Calculated properties

We ran DFT-r2SCAN on Sc4MnPt5 (space group P4/mmm) and found that its CIE L* is 78, its redness (a*) is 0.00, its b* coordinate in CIELAB colour space is 29 and its CIE 1976 a,b chroma is 29.

When BaMo₂P₃O₁₂ (space group #167) is calculated with r2SCAN+U, the CIE L* is 34, the redness (a*) is -6, the b* coordinate in CIELAB colour space is 2 and the CIE 1976 a,b chroma is 6.